DFT results

PbMn2I6 (C2/m)
functional: PBEsol+DMFT
largest lasting moment of a d shell in the paramagnet: 4.879 μB
largest instantaneous moment of a d shell: 4.891 μB

Pb5HgTe6 (C2/m), neutral Pb vacancy (site 3 of 3), 36-atom cell, from the pure elements
functional: HSE06
remark: doubtful: it includes the strain energy of another functional's geometry
defect formation energy: 2.00 eV

Y6Cu2ZnAg3 (No. 107)
functional: r²SCAN
density of states within about 0.4 eV of the Fermi level: 0.692 states/eV per atom

Ta3B2As (No. 194), neutral vacancy on the As sublattice (V_{As}), periodic cell with 36 atoms
functional: PBEsol
density of states within about 0.4 eV of the Fermi level: 0.286 states/eV per atom